{"compound": "MoN", "space_group": "Pnma", "system": "Os on Mo's site, rich limits set by the pure elements or spontaneous vacancies, ignoring other compounds", "method": "PBEsol on r²SCAN geometries", "remark": "not checked against measurements; the perfect host can distort, which makes this less sure", "dissolution energy of Os from bulk Os (Mo-rich) [eV]": 2.63, "dissolution energy of Os from bulk Os (N-rich) [eV]": 1.56}
{"compound": "HfB2", "space_group": "No. 191", "system": "F trapped at a vacancy of Hf, F coordinated by 6 B and 2 Hf, vacancy formation energy included, F referenced to F2 gas and removed Hf to elemental Hf", "method": "r²SCAN+rVV10 on rescaled r²SCAN geometries", "remark": "not checked against measurements", "heat of solution without zero-point correction [eV]": 4.80, "dissolution energy with r2SCAN zero-point correction [eV]": 4.82}
{"compound": "VN", "space_group": "P-6m2", "system": "Ni on V's site", "method": "PBEsol on r²SCAN geometries", "remark": "not checked against measurements", "heat of solution of nickel (references: bulk Ni and bulk V) [eV]": 3.94}
{"compound": "RhSi", "space_group": "Pnma", "system": "Co on Si's site, rich limits set by the pure elements or spontaneous vacancies, ignoring other compounds", "method": "PBEsol on r²SCAN geometries", "remark": "not checked against measurements", "dissolution energy of Co from bulk Co (Rh-rich) [eV]": 1.46, "dissolution energy of Co from bulk Co (Si-rich) [eV]": 3.23}
{"compound": "HfC", "space_group": "No. 225", "system": "Pd_C, chemical-potential range limited by precipitation of the pure elements or by vacancies forming spontaneously, without other compounds as competing phases", "method": "RPBE on r²SCAN geometries", "remark": "not checked against measurements", "dissolution energy of Pd from bulk Pd (Hf-rich) [eV]": 2.76, "dissolution energy of Pd from bulk Pd (C-rich) [eV]": 3.88}
{"compound": "single interstitial Rh atom in a-Y2Si2O7", "system": "defect charge +2, EF at mid-gap, mean over cells (lowest-energy site in each)", "method": "r2SCAN", "remark": "not checked against measurements; a learned potential made the glass", "solution energy with bulk rhodium as the reference state [eV]": 2.96, "solution energy relative to a free Rh atom [eV]": -2.45}
{"compound": "Nb2N", "space_group": "No. 162", "system": "Pd_Nb", "method": "RPBE on r²SCAN geometries", "remark": "not checked against measurements", "heat of solution of palladium (references: bulk Pd and bulk Nb) [eV]": 2.20}
{"compound": "WN", "space_group": "Pm-3m", "system": "Cl trapped at a vacancy of N, Cl next to 4 W and 8 N, including the vacancy's formation, Cl taken from Cl2 gas, removed N referred to the pure element", "method": "r²SCAN+rVV10 on rescaled r²SCAN geometries", "remark": "not checked against measurements", "heat of solution without zero-point correction [eV]": 2.95, "dissolution energy with r2SCAN zero-point correction [eV]": 3.00}
{"compound": "Ta", "space_group": "No. 229", "system": "Be_i", "method": "optB86b-vdW on r²SCAN geometries", "remark": "not checked against measurements", "E_sol(Be) vs. bulk Be [eV]": 2.61}
{"compound": "MoC", "space_group": "No. 187", "system": "Be_Mo", "method": "RPBE on r²SCAN geometries", "remark": "not checked against measurements", "heat of solution of beryllium (references: bulk Be and bulk Mo) [eV]": 3.90}
{"compound": "Ni3Si", "space_group": "No. 221", "system": "La_Ni", "method": "PBEsol on r²SCAN geometries", "remark": "not checked against measurements", "heat of solution of lanthanum (references: bulk La and bulk Ni) [eV]": 4.10}
{"compound": "Ta2C", "space_group": "No. 164", "system": "Ir_Ta", "method": "RPBE on r²SCAN geometries", "remark": "not checked against measurements", "heat of solution of iridium (references: bulk Ir and bulk Ta) [eV]": 1.81}
{"compound": "an extra Nb atom in amorphous Si3N4", "system": "charge 0, mean over cells' lowest sites", "method": "PBEsol on r²SCAN geometries", "remark": "not checked against measurements; a learned potential made the glass; the guest binds to a flaw of the glass in some cells", "solution energy with bulk niobium as the reference state [eV]": 1.43, "solution energy relative to a free Nb atom [eV]": -6.28}
{"compound": "IrO2", "space_group": "No. 136", "system": "In_O", "method": "PBEsol on r²SCAN geometries", "remark": "not checked against measurements", "dissolution energy of In with bulk In and O2 as reference states [eV]": 6.29}
{"compound": "TaN", "space_group": "No. 187", "system": "Sn_Ta, chemical-potential range limited by precipitation of the pure elements or by vacancies forming spontaneously, without other compounds as competing phases", "method": "RPBE on r²SCAN geometries", "remark": "not checked against measurements", "dissolution energy of Sn from bulk Sn (Ta-rich) [eV]": 4.96, "dissolution energy of Sn from bulk Sn (N-rich) [eV]": 3.08}
{"compound": "Ta2N", "space_group": "P-31m", "system": "Ge on N's site, the lowest of the inequivalent sites, rich limits set by the pure elements or spontaneous vacancies, ignoring other compounds", "method": "PBEsol on r²SCAN geometries", "remark": "not checked against measurements", "dissolution energy of Ge from bulk Ge (Ta-rich) [eV]": 3.08, "dissolution energy of Ge from bulk Ge (N-rich) [eV]": 6.26}
{"compound": "RuSi", "space_group": "No. 221", "system": "Al_Ru, chemical-potential range limited by precipitation of the pure elements or by vacancies forming spontaneously, without other compounds as competing phases", "method": "optB86b-vdW on r²SCAN geometries", "remark": "not checked against measurements; may not be converged with the cell's size", "dissolution energy of Al from bulk Al (Ru-rich) [eV]": 2.34, "dissolution energy of Al from bulk Al (Si-rich) [eV]": 1.74}
{"compound": "an extra Y atom in amorphous SiO2 with one OH group to six Si", "system": "charge +1, Fermi level at mid-gap, mean over cells' lowest sites", "method": "r2SCAN", "remark": "not checked against measurements; the glass is a bond-switching model", "solution energy with bulk yttrium as the reference state [eV]": -3.65, "solution energy relative to a free Y atom [eV]": -7.76}
{"compound": "RuTi", "space_group": "No. 221", "system": "In_Ti, chemical-potential range limited by precipitation of the pure elements or by vacancies forming spontaneously, without other compounds as competing phases", "method": "r2SCAN", "remark": "not checked against measurements", "dissolution energy of In from bulk In (Ru-rich) [eV]": -0.42, "dissolution energy of In from bulk In (Ti-rich) [eV]": 1.27}
{"compound": "CoSi2", "space_group": "No. 225", "system": "Ca_Si, chemical-potential range limited by precipitation of the pure elements or by vacancies forming spontaneously, without other compounds as competing phases", "method": "RPBE on r²SCAN geometries", "remark": "not checked against measurements", "dissolution energy of Ca from bulk Ca (Co-rich) [eV]": 2.22, "dissolution energy of Ca from bulk Ca (Si-rich) [eV]": 2.84}
{"compound": "an extra Ge atom in amorphous SiO2 with one OH group to six Si", "system": "charge +2, Fermi level at mid-gap, mean over cells' lowest sites", "method": "r²SCAN+rVV10 on r²SCAN geometries", "remark": "not checked against measurements; the glass is a bond-switching model", "solution energy with bulk germanium as the reference state [eV]": 2.89, "solution energy relative to a free Ge atom [eV]": -1.17}
{"compound": "an extra Ni atom in amorphous Hf2Si2O5N2", "system": "charge +3, Fermi level at mid-gap, mean over cells' lowest sites", "method": "DD-PBE0 on r²SCAN geometries", "remark": "not checked against measurements; a learned potential made the glass; charge or spin leaves the guest in some cells", "solution energy relative to a free Ni atom [eV]": -0.91}
{"compound": "Mo2C", "space_group": "No. 60", "system": "F trapped at a vacancy of Mo, vacancy creation plus F insertion beside 3 Mo and 1 C, HF dissociating to supply F and give off H2, removed Mo at the pure element's chemical potential", "method": "r²SCAN+rVV10 on rescaled r²SCAN geometries", "remark": "not checked against measurements", "heat of solution without zero-point correction [eV]": 3.37, "dissolution energy with r2SCAN zero-point correction [eV]": 3.31}
{"compound": "NbSi2", "space_group": "P6222", "system": "Zr on Si's site, rich limits set by the pure elements or spontaneous vacancies, ignoring other compounds", "method": "optB86b-vdW on r²SCAN geometries", "remark": "not checked against measurements", "dissolution energy of Zr from bulk Zr (Nb-rich) [eV]": 0.95, "dissolution energy of Zr from bulk Zr (Si-rich) [eV]": 1.75}